Calculated properties

formula; space group; method; mixing enthalpy with respect to F-43m HfIrSb and F-43m HfIrBi [meV atom⁻¹]
Hf4Ir4Bi3Sb; P-43m; r2SCAN-L; 3.005